DFT results

Task: estimate the r²SCAN+rVV10 result for HgCdTe2(001) (P-4m2) [zincblende (100)] covered by SrSe(100) (Fm-3m).
Answer: work per unit area to separate the interface into two free surfaces 0.494 J m-2, shortest interatomic distance across the interface 2.94 Å and interface dipole barrier -0.830 eV

Task: estimate the r²SCAN+rVV10 with HSE06 band edges result for P-3m1 Nd2O3(0001) on I4/mmm BaO2(110) (remark: 4f levels left out).
Answer: valence-band offset (Nd2O3 minus BaO2) -0.0959 eV and conduction-band offset (Nd2O3 minus BaO2) 1.32 eV

Task: estimate the r²SCAN+rVV10 with HSE06 band edges result for ZnSiAs2(110) (I-42d)/LiZnP(110) (F-43m), coincidence cell 2.
Answer: valence-band offset (ZnSiAs2 minus LiZnP) 0.0489 eV and conduction-band offset (ZnSiAs2 minus LiZnP) -0.109 eV

Q: What does r2SCAN give for Fe3Mn4B4 [P-4m2, tetragonal]?
A: The shear modulus is 136 GPa and the elastic modulus is 334 GPa.

Q: What does r²SCAN+rVV10 with HSE06 band edges give for LiI(100) (Fm-3m)/BaAgSb(10-10) (P6_3/mmc)?
A: The valence-band offset (LiI minus BaAgSb) is -2.99 eV and the conduction-band offset (LiI minus BaAgSb) is 1.62 eV.

Task: estimate the r²SCAN with hybrid band edges result for amorphous Si0.8Sr0.2O1.8 on GaN (remark: a learned potential made the glass).
Answer: valence band offset (VBO, barrier for holes from GaN into Si0.8Sr0.2O1.8) 1.84 eV

Task: estimate the r²SCAN+rVV10 result for AlN(10-10) (P6_3mc) covered by LiGa(100) (Fd-3m) (remark: this method failed a lab check: work of separation).
Answer: work per unit area to separate the interface into two free surfaces 1.46 J m-2

Task: estimate the r²SCAN+rVV10 with HSE06 band edges result for ZrO2(111) (Fm-3m)/MgF2(100) (P4_2/mnm).
Answer: valence-band offset (ZrO2 minus MgF2) 3.13 eV and conduction-band offset (ZrO2 minus MgF2) -1.50 eV

Task: estimate the r²SCAN+rVV10 with HSE06 band edges result for PbI2(0001) (P6_3mc) [4H polytype]/BaTe3(100) (P-42_1m), coincidence cell 2.
Answer: valence-band offset (PbI2 minus BaTe3) -0.925 eV and conduction-band offset (PbI2 minus BaTe3) -0.109 eV

Task: estimate the r²SCAN+rVV10 result for ScF3(100) (Pm-3m) covered by HoAs(100) (Fm-3m).
Answer: shortest interatomic distance across the interface 2.24 Å and interface dipole barrier 0.0681 eV

Task: estimate the r²SCAN+rVV10 with HSE06 band edges result for MgBr2(0001) (P-3m1)/Pd3P2S8(0001) (P-3m1).
Answer: valence-band offset (MgBr2 minus Pd3P2S8) -0.880 eV and conduction-band offset (MgBr2 minus Pd3P2S8) 2.06 eV

Task: estimate the r²SCAN+rVV10 result for Ga2Se3(010) (Cc) covered by Li2S(110) (Fm-3m).
Answer: work per unit area to separate the interface into two free surfaces 1.02 J m-2, shortest interatomic distance across the interface 2.31 Å and interface dipole barrier -0.751 eV

In the lab, TaSrO2N (I4/mcm) shows an optical gap of 2.2 eV (perovskite, diffuse reflectance).
Task: estimate the r2SCAN result for perovskite TaSrO2N [I4/mcm, tetragonal].
Answer: theoretical bandgap energy 1.20 eV

Q: What does r²SCAN+rVV10 give for BaZrO3(100) (Pm-3m) covered by YB6(111) (Pm-3m) (remark: this method failed a lab check: work of separation)?
A: The work per unit area to separate the interface into two free surfaces is 1.07 J m-2.

Task: estimate the HSE06 + spin-orbit coupling result for the In0.25Al0.75As0.375P0.625–Zn0.25Cd0.625Mg0.125S heterointerface, (110) orientation, at the in-plane lattice constant of GaAs (remark: this method failed a lab check: barrier for electrons).
Answer: conduction-band offset (Zn0.25Cd0.625Mg0.125S minus In0.25Al0.75As0.375P0.625) -0.540 eV

Q: What does r²SCAN+rVV10 with HSE06 band edges give for Cmcm BaZnOS(010) on Pm-3m KMgF3(100)?
A: The valence-band offset (BaZnOS minus KMgF3) is 3.51 eV and the conduction-band offset (BaZnOS minus KMgF3) is -2.91 eV.

Task: estimate the r²SCAN+rVV10 result for MgO(100) (Fm-3m) covered by MoC(10-10) (P-6m2) (remark: this method failed a lab check: work of separation).
Answer: work per unit area to separate the interface into two free surfaces 1.15 J m-2

Q: What does r²SCAN+rVV10 give for a Pt(001)/fluorite-type ThO2(111) stack?
A: The interfacial separation is 2.03 Å.

Q: What does r2SCAN give for Ta3C2 [P-3m1, trigonal]?
A: The formation energy per atom is -0.69 eV/atom.

Task: estimate the r²SCAN+rVV10 result for Lu(0001) (P6_3/mmc) covered by TiC(100) (Fm-3m).
Answer: work per unit area to separate the interface into two free surfaces 3.16 J m-2, shortest interatomic distance across the interface 2.35 Å and work function difference (TiC minus Lu) 1.03 eV

Q: What does r²SCAN+rVV10 give for YOF(0001) (R-3m) covered by LiBr(100) (Fm-3m)?
A: The work per unit area to separate the interface into two free surfaces is 0.273 J m-2, the shortest interatomic distance across the interface is 1.91 Å and the interface dipole barrier is 0.775 eV.

Q: What does r2SCAN give for Hf3N [R-3m]?
A: The exothermicity of the reaction with Mg(s) is 0.00 eV per Mg atom and the first-step magnesium uptake by weight of starting material is 0.0 %.

Task: estimate the r²SCAN+rVV10 with HSE06 band edges result for CaO(100) (Fm-3m)/Ca2SiO4(100) (Pnma).
Answer: valence-band offset (CaO minus Ca2SiO4) 0.998 eV and conduction-band offset (CaO minus Ca2SiO4) 0.380 eV

Q: What does an estimate of the branch point (r²SCAN) give for In2TeO6 [P321]?
A: The charge neutrality level above the VBM is 3.04 eV.

Q: What does r²SCAN+rVV10 with HSE06 band edges give for NaBr(100) (Fm-3m)/PrOBr(001) (P4/nmm) (remark: 4f levels left out)?
A: The valence-band offset (NaBr minus PrOBr) is 0.480 eV and the conduction-band offset (NaBr minus PrOBr) is 0.439 eV.

Q: What does r²SCAN+rVV10 give for CaO(100) (Fm-3m) covered by ScNi2(100) (Fd-3m) (remark: this method failed a lab check: work of separation)?
A: The work per unit area to separate the interface into two free surfaces is 1.88 J m-2.

Q: What does r²SCAN+rVV10 with HSE06 band edges give for a V2B3(010) (Cmcm)/GeO2(110) (P4_2/mnm) Schottky contact (remark: this method failed a lab check: a barrier's change between two metals on one substrate)?
A: The n-type Schottky barrier height is 0.546 eV and the p-type Schottky barrier height is 3.20 eV.

Q: What does r2SCAN give for amorphous Be2Ta2O7 on GaN (remark: a learned potential made the glass)?
A: The dielectric layer mass density is 5.76 g/cc and the electronic contribution to the insulator's dielectric constant is 3.47.

Task: estimate the r²SCAN+rVV10 result for K2Te(110) (Fm-3m) covered by NiSb2(110) (Pnnm).
Answer: shortest interatomic distance across the interface 3.00 Å and interface dipole barrier 1.74 eV

Task: estimate the r²SCAN+rVV10 with HSE06 band edges result for Li2ZrF6(10-10) (P-31m)/AlF3(01-12) (R-3c).
Answer: valence-band offset (Li2ZrF6 minus AlF3) 0.0931 eV and conduction-band offset (Li2ZrF6 minus AlF3) -1.67 eV

Task: estimate the r²SCAN+rVV10 result for ZnF2(110) (P4_2/mnm) covered by ScAl3(100) (Pm-3m) (remark: this method failed a lab check: work of separation).
Answer: work per unit area to separate the interface into two free surfaces 1.05 J m-2

Task: estimate the r²SCAN+rVV10 result for LaBO3(101) (Pnma) covered by KCl(100) (Fm-3m).
Answer: work per unit area to separate the interface into two free surfaces 0.509 J m-2, shortest interatomic distance across the interface 2.59 Å and interface dipole barrier -0.287 eV